First-principles data

* Ta2NbW3 (space group Pm): r2SCAN+rVV10 (remark: doubtful: it includes the strain energy of another functional's geometry) NbW–TaW mixing energy (Amm2 endmembers as reference) -10.13 meV/atom